Calculated properties

Within r2SCAN+rVV10, an isolated Ru adatom on Cu(100) whose top layer contains Pd at a fraction of 1/4 (remark: the added element's arrangement is assumed) is found to have an adatom–Cu bond length (shortest) at the lowest-barrier diffusion transition state of 2.34 Å, a height above the topmost atom of the clean surface at the saddle point of the lowest-barrier hop of 1.82 Å, a q_Bader(TS), lowest-barrier hop of 0.17 e and an abs(ms) of the adatom from Hirshfeld partitioning, saddle point of the lowest-barrier hop of 2.80 μ_B.
Within r2SCAN+rVV10, one Mo atom adsorbed on two Cu monolayers grown pseudomorphically on Ru(0001) (remark: a lower site may have been missed; the adatom is metastable, as it's lower once it enters or rearranges the surface; functionals disagree on its spin; the added element's arrangement is assumed) is found to have a shortest interatomic distance to Cu at the equilibrium adsorption site (lowest in energy) of 2.46 Å, an adatom z coordinate at its ground-state site, with the clean surface's topmost atom at z = 0 of 1.35 Å, a Bader charge in the most favourable adsorption site of 0.42 e and an absolute Hirshfeld spin moment of the adatom at its most stable site of 3.60 μ_B.